Calculated properties

formula & space group & system & method & E$_{vac}$ − E$_F$ [eV] \\
\hline
D019 Mn3Ga & P63/mmc & (0001) surface & r2SCAN meta-GGA & 4.32 \\
Ca$_3$Zn$_2$Sn$_3$ & Cmcm & (131) face & r2SCAN meta-GGA & 3.73 \\
Hf$_2$Ta$_2$Rh & I4/mmm & (110) face & r2SCAN meta-GGA & 4.36 \\
Mg$_3$Al$_2$ & P4$_1$32 & (211) face & r2SCAN meta-GGA & 3.67 \\
FeB-type TiSi & Pnma & (211) face & DFT (PBEsol) & 4.12 \\
Zr$_2$AlN & P6$_3$/mmc & (10$\bar{1}$0) face & r2SCAN meta-GGA & 3.65 \\
La$_7$Pd$_3$ & P6$_3$mc & (10$\bar{1}$0) face & r2SCAN meta-GGA & 2.60 \\
GdRhTe & Pnma & (110) face & r2SCAN+rVV10 & 3.66 \\
Zr$_3$GaC$_2$ & P6$_3$/mmc & (10$\bar{1}$0) face & r2SCAN meta-GGA & 3.39 \\
Co3Al & Fm-3m & (331) surface & r2SCAN meta-GGA & 4.64 \\
fct FePt & - & (101) face & r2SCAN meta-GGA & 4.74 \\
YFe2Si2 & I4/mmm & (105) surface & r2SCAN meta-GGA & 3.70 \\
GaAlO2 & R-3m & (01-15) surface & r2SCAN+rVV10 & 4.14 \\
Hf$_2$GaSi & P2$_1$/m & (111) face & r2SCAN meta-GGA & 4.40 \\
UReB$_3$ & P6$_3$/mmc & (10$\bar{1}$0) face & r2SCAN meta-GGA & 3.88 \\
MgFeIr & Imma & (103) face & r2SCAN meta-GGA & 4.11 \\